Simulation summary

Crystal & System & Theory & Remark & Isotropic average Tr(A)/3 of the ⁶⁹Ga hyperfine tensor [MHz] & Gallium-69 principal hyperfine value of least magnitude [MHz] & ⁶⁹Ga hyperfine principal value (intermediate in magnitude) [MHz] & ⁶⁹Ga hyperfine tensor eigenvalue of greatest magnitude [MHz] \\
\hline
amorphous ternary oxide containing indium and gallium in a mole ratio of 1 to 5 & Ga atom (neighbours O at 1.87, 1.87, 1.88 and 1.96 Å; nearest metal Ga at 2.92 Å; 3.53 Å from the defect) at an O vacancy holding one H (charge 0; as H on metal; the missing O was bonded to 3 Ga; nearest metals Ga at 1.7 Å, Ga at 1.8 Å, Ga at 2.2 Å, Ga at 3.4 Å and Ga at 3.5 Å) & r²SCAN & not checked against measurements; a learned potential made the glass; it may ionize in a larger cell; this method's Ga and In couplings were 30 to 70% too small in two measured radicals; the isotropic part lacks core polarization; this form is never the stable one in HSE06 & 664 & 639 & 642 & 711 \\